{"formula": "NbVC", "sg": "P21/m", "case": "(010) surface, 7.5 Å film", "xc": "PBEsol", "surface energy [J/m2]": 3.31}
{"formula": "ordered Ge₀.₆Si₀.₄", "sg": "#8", "case": "neutral Si monovacancy (site 2 of 4), Si-rich limit, 30-atom supercell", "xc": "MACE-MPA-0 (machine-learned potential)", "defect formation energy [eV]": 2.12}
{"formula": "TaNbN2", "sg": "P-6m2", "case": "(11-20) surface, 4.4 Å film", "xc": "PBE", "work function [eV]": 4.07}
{"formula": "ordered Mo₀.₂₅W₀.₇₅Te₂", "case": "isolated sheet", "xc": "revPBE", "density of states within about 0.4 eV of the Fermi level [states/eV per atom]": 0.233}